First-principles data

grain-boundary diffusion of Br along the Σ11 (113)[1-10] symmetric tilt boundary of fcc Rh; DFT-r2SCAN (remark: this method missed its lab check); energy of the substitutional Br above the most stable state of Br there 0.00 eV; energy of the pair of substitutional Br and a vacancy on Rh sites above the most stable state of Br there 0.39 eV; energy of the Br interstitial or interstitialcy above the most stable state of Br there 2.72 eV